Computed values

formula	space group	case	experimental value	theory	remark	result
ZrAgCuAl	No. 99	with the lattice vectors of TiAgCuAl	-	DFT (PBE)	-	density of electronic states g(E) within roughly 0.2 eV on either side of the Fermi level 0.634 states/eV per atom; mean Fermi speed 4.484 10⁵ m/s
TiMo2	I4/mmm	on the lattice of WMo2	-	DFT (PBEsol)	-	density of electronic states g(E) within roughly 0.2 eV on either side of the Fermi level 0.797 states/eV per atom; mean Fermi speed 4.872 10⁵ m/s; intraband plasma frequency ωp (isotropic average) 6.378 eV; basal-plane Drude plasma energy ħω_p 7.063 eV; c-axis Drude plasma frequency 4.717 eV; ⟨ρλ⟩ (orientational average) 7.284 10⁻¹⁶ Ω m²
ZrWN	No. 129	-	-	DFT (PBE)	-	density of electronic states g(E) within roughly 0.2 eV on either side of the Fermi level 0.916 states/eV per atom
LiAuGe	No. 194	-	-	DFT (PBEsol)	-	density of electronic states g(E) within roughly 0.2 eV on either side of the Fermi level 0.280 states/eV per atom; isotropic shear modulus μ (Hill approximation) 23.48 GPa; aggregate Young's modulus Y (VRH) 64.07 GPa; intraband plasma frequency ωp (isotropic average) 6.543 eV; basal-plane Drude plasma energy ħω_p 5.777 eV; c-axis Drude plasma frequency 7.855 eV
CsCl-type CaHg	Pm-3m	-	-	WC	-	density of electronic states g(E) within roughly 0.2 eV on either side of the Fermi level 0.589 states/eV per atom; mean Fermi speed 7.561 10⁵ m/s
B2 AlPt	-	-	-	r2SCAN meta-GGA	-	density of electronic states g(E) within roughly 0.2 eV on either side of the Fermi level 0.306 states/eV per atom; intraband plasma frequency ωp (isotropic average) 8.248 eV; ⟨ρλ⟩ (orientational average) 8.062 10⁻¹⁶ Ω m²
Au₂CuIn	No. 156	with the lattice vectors of Au₂AgIn	-	WC	doubtful	density of electronic states g(E) within roughly 0.2 eV on either side of the Fermi level 0.275 states/eV per atom
Hf₂VCN₂	No. 156	-	-	r2SCAN+rVV10	-	density of electronic states g(E) within roughly 0.2 eV on either side of the Fermi level 0.363 states/eV per atom
Ti₂InC MAX phase	-	+2% biaxial strain parallel to (0001), zero out-of-plane strain	-	r2SCAN meta-GGA	-	density of electronic states g(E) within roughly 0.2 eV on either side of the Fermi level 0.299 states/eV per atom; strain energy 13.43 meV/atom; average of the two in-plane principal stresses (tension taken as positive) 6.845 GPa
rhombohedral Sb	No. 166	(0001)-plane biaxial strain: -2%	-	DFT (PBEsol)	doubtful: the k-mesh, or the interpolation on it, may be too coarse	density of electronic states g(E) within roughly 0.2 eV on either side of the Fermi level 0.147 states/eV per atom
TiAlN2	P-4m2	-	Ti0.5Al0.5N (alloy): Young's modulus = 450 GPa (film, sputtered coating, approximate value, residual stress -1.5 GPa)	DFT (PBEsol)	-	density of electronic states g(E) within roughly 0.2 eV on either side of the Fermi level 0.551 states/eV per atom; mean Fermi speed 3.133 10⁵ m/s; isotropic shear modulus μ (Hill approximation) 83.64 GPa; aggregate Young's modulus Y (VRH) 220.2 GPa; C11 342.7 GPa; C12 102.3 GPa
B2 ScMg	No. 221	-	-	r2SCAN meta-GGA	-	density of electronic states g(E) within roughly 0.2 eV on either side of the Fermi level 1.066 states/eV per atom; mean Fermi speed 3.611 10⁵ m/s; isotropic shear modulus μ (Hill approximation) 33.21 GPa; aggregate Young's modulus Y (VRH) 82.19 GPa; C11 70.00 GPa; C12 43.23 GPa
WIr₂Cu	No. 123	-	-	r2SCAN meta-GGA	-	density of electronic states g(E) within roughly 0.2 eV on either side of the Fermi level 0.744 states/eV per atom; mean Fermi speed 5.501 10⁵ m/s; isotropic shear modulus μ (Hill approximation) 134.0 GPa; aggregate Young's modulus Y (VRH) 347.1 GPa; C11 516.5 GPa; C12 133.1 GPa
LiCu₂Ge	No. 225	-	-	DFT (PBEsol)	-	density of electronic states g(E) within roughly 0.2 eV on either side of the Fermi level 0.231 states/eV per atom; mean Fermi speed 10.79 10⁵ m/s; isotropic shear modulus μ (Hill approximation) 46.04 GPa; aggregate Young's modulus Y (VRH) 120.5 GPa; C11 126.0 GPa; C12 93.93 GPa
ZrMo₂	No. 227	with the lattice vectors of ZrZn₂	-	WC	-	density of electronic states g(E) within roughly 0.2 eV on either side of the Fermi level 0.499 states/eV per atom
Ta₂NbC₃	No. 139	-	-	r2SCAN meta-GGA	-	density of electronic states g(E) within roughly 0.2 eV on either side of the Fermi level 0.269 states/eV per atom; isotropic shear modulus μ (Hill approximation) 237.4 GPa; aggregate Young's modulus Y (VRH) 574.2 GPa; C11 639.0 GPa; C12 239.9 GPa; C13 117.5 GPa